Computed values

According to hybrid DFT (HSE06), an iron-on-boron substitution (Fe_B) in cubic BN (boron nitride) in F4̄3m (charge -1, spin 2, about D2d symmetry, nucleus: N with 4 B at 1.54 to 1.57 Å, 3.99 Å from the atom with the most spin, mean of 8 alike) has an isotropic ¹⁴N hyperfine coupling a of 0.83 MHz, an axial ¹⁴N hyperfine coupling b (A∥ = a + 2b) of 0.16 MHz, a quadrupole coupling eQVzz/h of ¹⁴N of -0.52 MHz, a field-gradient asymmetry η of 0.03, a net spin on the atom (in its Voronoi cell) of 0.006 electrons and a net s spin on the atom (in its PAW sphere) of 0.001 electrons.
At the r²SCAN on HSE06 geometries level, Li on Al's site next to Y on Al's site in wurtzite AlN in P63mc (charge -1, spin 1/2, about Cs symmetry, nucleus: N with 2 Al at 1.84 Å, 1 Y at 2.16 Å and 1 Li at 2.18 Å, with the most spin) (remark: in a test radical the isotropic part was over 25% off the all-electron value) shows an isotropic ¹⁴N hyperfine coupling a of 42.9 MHz and an axial ¹⁴N hyperfine coupling b (A∥ = a + 2b) of 30.6 MHz.